FeSnSe3 (space group P-1) by r2SCAN+rVV10 → formation energy -0.41 eV atom⁻¹
RbLi3TiS4 (space group No. 2) by HSEsol → formation energy -1.50 eV atom⁻¹
AgAsO3 (space group No. 148) by DFT (r2SCAN) → formation energy -0.99 eV atom⁻¹
NaCuNi3O8 (space group P21/m) by r2SCAN+U → formation energy -0.88 eV atom⁻¹
BaHfSe3 (space group No. 62) by r2SCAN+rVV10 → formation energy -1.94 eV atom⁻¹
ZrWO5 (space group Cc) by r2SCAN+rVV10 → formation energy -2.88 eV atom⁻¹
Sn2GeAs4 (space group P-1) by r2SCAN+rVV10 → formation energy -0.05 eV atom⁻¹
W3CrFe6Ge2 (space group P3m1) by DFT (r2SCAN) → formation energy 0.05 eV atom⁻¹
Hf3O4H4 (space group No. 139) by DFT (r2SCAN) → formation energy -2.05 eV atom⁻¹
BaAgAs (space group No. 187) by HSEsol → formation energy -0.91 eV atom⁻¹
NaVO(AsO4) (space group No. 14) by r2SCAN+U → formation energy -2.07 eV atom⁻¹
CaMn5Al7 (space group Imm2) by DFT (r2SCAN) → formation energy -0.25 eV atom⁻¹
CoGe2 (space group Fm-3m) by DFT (r2SCAN) → formation energy -0.01 eV atom⁻¹
ScTi3Mn4 (space group Im-3m) by DFT (r2SCAN) → formation energy -0.05 eV atom⁻¹
CoInO3 (space group No. 161), no spin by r2SCAN+U → formation energy -1.46 eV atom⁻¹
PdCrSe3 (space group No. 143) by r2SCAN+rVV10 → formation energy -0.54 eV atom⁻¹
Ti2FeCoSi (space group Cm) by DFT (r2SCAN) → formation energy -0.49 eV atom⁻¹
Ti5O8 (space group No. 1) by r2SCAN+U → formation energy -3.11 eV atom⁻¹
Li2AgSiO4 (space group No. 84) by DFT (r2SCAN) → formation energy -2.02 eV atom⁻¹
Lu2O3 (space group No. 62) by DFT (r2SCAN) → formation energy -3.81 eV atom⁻¹ [measured: Lu2O3 (Ia-3): formation enthalpy = -1878.2 kJ/mol (298.15 K)]
ZnGeSiO5 (space group No. 13) by r2SCAN+rVV10 → formation energy -2.19 eV atom⁻¹
TaRhZn (space group No. 129) by DFT (r2SCAN) → formation energy -0.35 eV atom⁻¹
Y3MoN5 (space group No. 129) by DFT (r2SCAN) → formation energy -1.45 eV atom⁻¹
Ni2Fe2O3(SeO3)2 (space group No. 150) by r2SCAN+U+rVV10 → formation energy -1.25 eV atom⁻¹
BaB3C2N (space group Amm2) by DFT (r2SCAN) → formation energy -0.65 eV atom⁻¹
W2S5 (space group No. 1) by r2SCAN+rVV10 → formation energy -0.77 eV atom⁻¹
SrMnWO6 (space group No. 163) by r2SCAN+U → formation energy -2.46 eV atom⁻¹
Mn4AlSnGe (space group P4/nmm) by DFT (r2SCAN) → formation energy -0.11 eV atom⁻¹
NiInGe (space group No. 12) by DFT (r2SCAN) → formation energy -0.11 eV atom⁻¹
Ta3C (space group No. 182) by DFT (r2SCAN) → formation energy -0.38 eV atom⁻¹
Ba2Ni2O5 (space group No. 166) by hybrid DFT (HSE06) → formation energy -1.77 eV atom⁻¹
PbZr3O2 (space group No. 115) by r2SCAN+rVV10 → formation energy -2.00 eV atom⁻¹